Calculated properties

## MgRh5 (#155)
r2SCAN meta-GGA results
formation energy: -0.13 eV atom⁻¹

## V2GaC (#160)
HSE06 hybrid DFT results
remark: doubtful: it includes the strain energy of another functional's geometry
formation energy: -0.62 eV atom⁻¹

## Sr4Rh4PbSi3 (#107)
r2SCAN+SOC results
formation energy: -0.73 eV atom⁻¹

## IrAsTe (#31)
r2SCAN meta-GGA results
formation energy: -0.48 eV atom⁻¹